DFT results

1. wurtzite GaN in P63mc, Sb on Ga's site, charge +1, spin 1/2, about C3v symmetry, nucleus: N with 3 Ga at 1.96 Å and 1 Sb at 2.12 Å, with the most spin: HSE net p spin on the atom (in its PAW sphere) 0.137 electrons
2. Ge(110) with a single hydrogen atom chemisorbed on each first-layer germanium atom, etch step (*Ge)(*GeH)2GeH + H2O(g) + H2O(g) → (*Ge)(*GeH)2Ge(OH) + H2(g) + H2O(g) (H2O replacing H, with a second H2O as the proton's relay), in-plane cell area of 1.36 nm²: transition-state theory on r2SCAN+rVV10 (remark: this method missed its lab check on barriers) log10 of the rate constant of crossing the barrier in s⁻¹ (from the adsorbed state, 25 °C) -14.8, log10 of the rate constant of crossing the barrier in s⁻¹ (from the adsorbed state, 250 °C) -4.4, log10 of the rate constant of crossing the barrier in s⁻¹ (from the adsorbed state, 600 °C) 1.0
3. amorphous Ga-Zn oxide (Ga:Zn = 1:1), Ga atom (neighbours O at 1.77, 1.84 and 1.88 Å; H at 1.65 Å; nearest metal Zn at 2.66 Å; 1.65 Å from the defect) at an O vacancy holding two H (charge 0; as two H on metals; the missing O was bonded to 2 Ga and 2 Zn; nearest metals Ga at 1.9 Å, Zn at 2.3 Å, Zn at 2.7 Å, Zn at 3.0 Å and Ga at 3.0 Å): LAK on r2SCAN geometries (remark: such values missed their lab check; a learned potential made the glass; the sign means little, as η is near 1) quadrupole coupling C_Q of ⁷¹Ga -19.7 MHz, field-gradient asymmetry η 0.90
4. an isolated pair of neutral Be and Xe atoms, lowest electronic state found, classical scattering by the repulsive part of the potential, by centre-of-mass energy: scalar-relativistic Hartree-Fock (remark: not checked against measurements) momentum-transfer cross section (at 100 eV) 2.96 Å², momentum-transfer cross section (at 300 eV) 1.50 Å², momentum-transfer cross section (at 1000 eV) 0.643 Å², momentum-transfer cross section (at 3000 eV) 0.260 Å²
5. GaInO4Zn in #10, cobalt replacing gallium (Co_Ga), ordered cation arrangement, most stable geometry at each charge q: r²SCAN (remark: not checked against measurements) relaxation volume (charge 0) 0.3 Å³
6. LaH(OH)⁻ formation by electron attachment to gas-phase LaH2(OH) with loss of a neutral hydrogen atom: CCSD(T)//ωB97X-D3(BJ) (remark: not checked against measurements) thermochemical threshold energy at 0 K 1.98 eV
7. O-Ru(PhEt)(Et-chd·H)* on a-SiO2 (4.1 OH per nm²), formed by reaction of Ru(PhEt)(Et-chd) with O-H*, reaction Ru(PhEt)(Et-chd·H)* + H2 → RuH(PhEt)(Et-chd·H)* + H* (with that H on an atom that held the fragment), in-plane cell area 1.45 nm², pressure of the gas 10 Pa: transition-state theory on HSE06-D3(BJ)//r2SCAN+rVV10 (remark: not checked against measurements; a by-product's leaving isn't counted; a lower path may exist; a product has no bond to the surface, and might desorb; one patch of a glass that a learned potential made; other bonds change too; the precursor's own reaction is doubtful; the product can fall back, so it assumes a further step that takes 1 s; the saddle may be that of another motion; the slab has a lower form; with estimated vibrations) log10 of the net rate per site in s⁻¹, ignoring competing reactions (150 °C) -4.1, log10 of the net rate per site in s⁻¹, ignoring competing reactions (250 °C) -5.1, log10 of the net rate per site in s⁻¹, ignoring competing reactions (350 °C) -5.9, log10 of the net rate per site in s⁻¹, ignoring competing reactions (450 °C) -6.5
8. amorphous mixed oxide of indium, gallium and zinc in the atomic proportions 4:2:3, O atom (bonded to 3 In and 1 Ga; 3.48 Å from the defect) at an O vacancy (charge +2; the missing O was bonded to 3 In; nearest metals In at 2.3 Å, In at 2.4 Å, In at 2.7 Å, Ga at 3.0 Å and Zn at 3.1 Å): r²SCAN (remark: not checked against measurements; a learned potential made the glass; includes a lasting rearrangement of the glass; without the cell's charged background, about 0.2 eV higher per unit of positive charge; with the core hole its sign may differ) initial-state O 1s binding-energy shift (relative to its element's mean in the defect-free film) 0.41 eV, initial-state O 1s binding-energy shift (relative to the same atom without the defect) 0.05 eV
9. amorphous HfO2 surface bearing 6.7 OH groups per nm², reaction O-[C4H12NSi]* + HfCp2Me2 → O-Hf(C5H5)2Me* + [C4H12NSi]Me (HfCp2Me2 = bis(cyclopentadienyl)dimethylhafnium) at a full inhibitor layer of bis(dimethylamino)dimethylsilane (bound by SiMe2(NMe2)2 + H* → SiC4H12N* + C2H7N; 1.7 per nm²), supercell area of 1.19 nm²: r2SCAN+rVV10 (remark: not checked against measurements; one patch of a glass that a learned potential made) reaction energy (from the separated reactants to the adsorbed products) -0.84 eV, reaction energy (from the separated reactants to the separated products) 0.25 eV
10. 4-layer WSe2 with AbA CaC AbA BcB stacking, stacking listed bottom to top, anions in uppercase: HSE06 on r2SCAN+rVV10 geometries (remark: not checked against measurements) valence band maximum relative to the vacuum above (at Γ) -5.319 eV, share of the valence band maximum on layer 1 from the bottom 7 %, share of the valence band maximum on layer 2 from the bottom 32 %, share of the valence band maximum on layer 3 from the bottom 45 %, share of the valence band maximum on layer 4 from the bottom 16 %, conduction band minimum relative to the vacuum above (at 0.53 of the way from Γ to K) -3.629 eV
11. β-N4Si3, iron replacing silicon (Fe_Si), each chemical potential set to the energy per atom of the pure element: HSE (remark: a hybrid suits this metal reservoir poorly; not checked against measurements) formation energy with Fermi level in mid gap 2.75 eV, most stable charge with Fermi level in mid gap -1 e, formation energy with Fermi level at valence band top (charge 0) 5.02 eV, formation energy with Fermi level at valence band top (charge -1) 5.63 eV, formation energy with Fermi level at valence band top (charge -2) 9.34 eV
12. otherwise H-covered Si(001)-2×1 with rebonded SB steps, reaction SiH2Cl* + H* → SiH2* + HCl(g) (elimination from an adsorbed fragment; the group's Cl leaves with the other site's H, and its Si atom bonds to that site) at two neighbouring rebonded atoms at a step's foot (Si-SiH2Cl and Si-H), 4.73 nm² cell: transition-state theory on RPBE//r2SCAN+rVV10 (remark: not checked against measurements) log10 of the rate constant of crossing the barrier in s⁻¹ (400 °C) -8.6, log10 of the rate constant of crossing the barrier in s⁻¹ (600 °C) -3.6, log10 of the rate constant of crossing the barrier in s⁻¹ (800 °C) -0.5, log10 of the rate constant of crossing the barrier in s⁻¹ (1000 °C) 1.7